Simulation summary

According to transition-state theory on ωB97M-V//r2SCAN+rVV10, the reaction O-H* + GaMe3 → O-GaMe2* + CH4 (GaMe3 = trimethylgallium) at a full inhibitor layer of (dimethylamino)trimethylsilane (bound by SiMe3(NMe2) + H* → SiC3H9* + C2H7N; 2.8 per nm²), less one molecule per cell, on a-SiO2 with a surface OH coverage of 4.1 per nm² (1.45 nm² supercell, gas pressure 10 Pa) (remark: not checked against measurements; one patch of a glass that a learned potential made; the slab has a lower form; with estimated vibrations) has an activation energy for reaction out of the adsorbed state from the Arrhenius equation at 250 °C of 0.98 eV, a log10(k/s⁻¹) from the adsorbed state at 250 °C of 3.7, a log10 of the rate constant of the reverse reaction in s⁻¹ at 250 °C of -9.3, an Arrhenius activation energy of the gaseous product's desorption step, 250 °C of 0.10 eV, a log10(k_des/s⁻¹) of the gaseous product at 250 °C of 12.4 and a log10 of the reaction probability per surface collision at 250 °C of -9.3.

At the transition-state theory on rev-vdW-DF2//r2SCAN+rVV10 level, the reaction Ru(EtCp)* + H2 → RuH(EtCp)* + H* (with that H on an atom that held the fragment) on AlN(0001), with NH2 on three in four of the top Al atoms and NH3 on the rest, carrying the product of N-H* + Ru(EtCp)(NC4H4) → N-Ru(EtCp)* + pyrrole (1.00 nm² cell, gas at 10 Pa) (remark: not checked against measurements; the polar slab has an unscreened field; the precursor's own reaction is doubtful) shows an activation energy for reaction out of the adsorbed state from the Arrhenius equation at 250 °C of 0.91 eV, a log10(k/s⁻¹) from the adsorbed state at 250 °C of 1.4, a log10 of the rate constant of the reverse reaction in s⁻¹ at 250 °C of 6.3 and a log10 of the forward rate per site in s⁻¹ at 250 °C, ignoring the reverse reaction of -6.1.

According to transition-state theory on r2SCAN+rVV10, the reaction RuCp2 → C10H9Ru* + H* (by C-H scission; RuCp2 = bis(cyclopentadienyl)ruthenium) on H-covered Ru(0001) (1 ML, fcc sites) (1.01 nm² supercell, gas pressure 10 Pa) (remark: this method missed its lab check on sticking probabilities; another reaction may be faster) has an activation energy for reaction out of the adsorbed state from the Arrhenius equation at 250 °C of 1.29 eV, a log₁₀ of the Arrhenius prefactor for the surface reaction starting from the adsorbed state, in s⁻¹, at 250 °C of 12.4, a log10(k/s⁻¹) from the adsorbed state at 250 °C of 0.0, a log10 of the rate constant of the reverse reaction in s⁻¹ at 250 °C of 11.6 and a log10 of the reaction probability per surface collision at 250 °C of -10.9.

At the transition-state theory on HSE06-D3(BJ)//r2SCAN+rVV10 level, the reaction [C8H11O2Si]* + HfCp(NMe2)3 → NMe2* + [C8H11O2Si]Hf(C5H5)(NMe2)2* (HfCp(NMe2)3 = (cyclopentadienyl)tris(dimethylamido)hafnium) at a full inhibitor layer of trimethoxy(phenyl)silane (bound by SiPh(OMe)3 + H* → SiC8H11O2* + CH4O; 2.5 per nm²) on a-HfO2 with a surface OH coverage of 6.7 per nm² (1.19 nm² supercell, gas pressure 10 Pa) (remark: not checked against measurements; from a constrained structure, not a true saddle; one patch of a glass that a learned potential made; with estimated vibrations) shows an activation energy for reaction out of the adsorbed state from the Arrhenius equation at 250 °C of 4.22 eV, a log10(k/s⁻¹) from the adsorbed state at 250 °C of -32.6 and a log10 of the reaction probability per surface collision at 250 °C of -44.7.